Calculations on the (0001) facet of Dy-Pd-Zn compound Dy2PdZn16 (R3m) with r2SCAN meta-GGA yield a CH4 adsorption energy ΔE_ads in the molecular state from r2SCAN of -0.18 eV.
With r2SCAN meta-GGA, we obtain for the (10-14) facet of scandium oxide Sc16O15 (R-3m) a CH4 adsorption energy ΔE_ads in the molecular state from r2SCAN of -0.16 eV.
Calculations on BiAsSe3(11-20) (R3m) with r2SCAN meta-GGA yield a CH4 adsorption energy ΔE_ads in the molecular state from r2SCAN of -0.09 eV.
Calculations on the (0001) facet of Y-Pd compound Y3Pd2 (R-3) with r2SCAN meta-GGA yield a CH4 adsorption energy ΔE_ads in the molecular state from r2SCAN of -0.23 eV.
Calculations on the (20-1) surface of Ga2Ti7O6 (C2/m) with r2SCAN meta-GGA yield a CH4 adsorption energy ΔE_ads in the molecular state from r2SCAN of -0.13 eV.
With r2SCAN meta-GGA, we obtain for niobium monosulfide(10-10) (P-6m2) a CH4 adsorption energy ΔE_ads in the molecular state from r2SCAN of -0.14 eV.
Calculations on the (112) facet of yttrium copper antimonide YCuSb2 (P4/nmm) with r2SCAN meta-GGA yield a CH4 adsorption energy ΔE_ads in the molecular state from r2SCAN of -0.24 eV.
Calculations on the (10-10) surface of ReB3 (P-6m2) with r2SCAN meta-GGA yield a CH4 adsorption energy ΔE_ads in the molecular state from r2SCAN of -0.25 eV.
Calculations on the (001) facet of Gd-Cu-Zn compound GdCuZn2 (Pnma) with r2SCAN meta-GGA yield a CH4 adsorption energy ΔE_ads in the molecular state from r2SCAN of -0.23 eV.
Calculations on the (100) surface of Sr3Ta4O12 (Im-3m) with r2SCAN meta-GGA yield a CH4 adsorption energy ΔE_ads in the molecular state from r2SCAN of -0.23 eV.
Calculations on the (100) facet of barium gallium oxide Ba6Ga7O16 (I-43d) with r2SCAN meta-GGA yield a CH4 adsorption energy ΔE_ads in the molecular state from r2SCAN of -0.22 eV.
With r2SCAN meta-GGA, we obtain for the (010) facet of La-Ir-Ga compound La3Ir2Ga3 (Cmcm) a CH4 adsorption energy ΔE_ads in the molecular state from r2SCAN of -0.15 eV.
With r2SCAN meta-GGA, we obtain for the (001) facet of sodium ruthenium arsenide NaRuAs (P4/nmm) a CH4 adsorption energy ΔE_ads in the molecular state from r2SCAN of -0.09 eV.
Calculations on CuPt-ordered Ga0.5Al0.5As(11-20) with r2SCAN meta-GGA yield a CH4 adsorption energy ΔE_ads in the molecular state from r2SCAN of -0.09 eV.
With r2SCAN meta-GGA, we obtain for the (211) facet of Sc-Au-Al compound ScAu2Al (Fm-3m) a CH4 adsorption energy ΔE_ads in the molecular state from r2SCAN of -0.35 eV.
With r2SCAN meta-GGA, we obtain for chalcopyrite magnesium silicon arsenide(102) a CH4 adsorption energy ΔE_ads in the molecular state from r2SCAN of -0.16 eV.
Calculations on the (010) surface of CuGeAsS (Pca21) with r2SCAN meta-GGA yield a CH4 adsorption energy ΔE_ads in the molecular state from r2SCAN of -0.09 eV.
Calculations on A15 Nb3Pb(100) with r2SCAN meta-GGA yield a CH4 adsorption energy ΔE_ads in the molecular state from r2SCAN of -0.20 eV.
With r2SCAN meta-GGA, we obtain for wurtz-stannite AgCd2GaS4(110) a CH4 adsorption energy ΔE_ads in the molecular state from r2SCAN of -0.14 eV.
Calculations on the (100) facet of yttrium germanide Y2Ge (Pnma) with r2SCAN meta-GGA yield a CH4 adsorption energy ΔE_ads in the molecular state from r2SCAN of -0.31 eV.
With r2SCAN meta-GGA, we obtain for the (010) facet of Ti-V compound Ti5V (Amm2) a CH4 adsorption energy ΔE_ads in the molecular state from r2SCAN of -0.09 eV.
Calculations on the (010) facet of titanium antimonide Ti5Sb (Cmmm) with r2SCAN meta-GGA yield a CH4 adsorption energy ΔE_ads in the molecular state from r2SCAN of -0.09 eV.
Calculations on the (001) facet of strontium iridium silicide SrIr2Si2 (I4/mmm) with r2SCAN meta-GGA yield a CH4 adsorption energy ΔE_ads in the molecular state from r2SCAN of -0.13 eV.
With r2SCAN meta-GGA, we obtain for the (100) facet of mercury tin arsenide HgSnAs2 (I-42d) a CH4 adsorption energy ΔE_ads in the molecular state from r2SCAN of -0.11 eV.